DFT results

According to GGA-PBE, cubic titanium monoxide has a total magnetic moment per atom of 0.0 μB/atom.
According to HSE06, AlGaCdTe4 (space group I-4, No. 82) has a calculated minimum direct band gap of 2.12 eV.
According to r2SCAN+rVV10, Cs3RbI4 (space group Pm-3m) has a bulk elastic modulus of 11 GPa.
According to GGA-PBE, EuTi2As2 (space group I4/mmm) has a calculated electronic band gap of 0.0 eV.
According to r2SCAN+U, FePO3F (space group Cmc21, No. 36) has an enthalpy of formation of -2.3 eV per atom.
According to r²SCAN, In2RuLi (space group Fm-3m, No. 225) has an enthalpy of formation of -0.2 eV per atom.
According to GGA-PBE, AlPt2LaSi (space group I4mm, No. 107) has a density ρ of 10.05 g/cm^3, a decomposition energy (negative if stable) of 85 meV atom⁻¹, a crystal binding energy relative to isolated atoms of 5.69 eV per atom and a density of states at the Fermi level of 0.73 per eV per atom.
According to r²SCAN, Mg2SbN3 (space group P42/mnm, No. 136) has an enthalpy of formation of -0.5 eV per atom.
At the GGA-PBEsol level, Cu3Nb2Ti2 (space group P6/mmm, No. 191) shows a total magnetic moment per atom of 0.0 μB/atom.
According to r2SCAN+rVV10, Pb2AgBS4 (space group I-42m, No. 121) has a total magnetic moment per atom of 0.0 μB/atom.
According to r²SCAN, Ru8WMg (space group Amm2, No. 38) has a modulus of rigidity of 126 GPa and a Young's modulus (Y) of 329 GPa.
According to r²SCAN, Ba2ScUO6 (space group Fm-3m) has an enthalpy of formation of -3.6 eV per atom.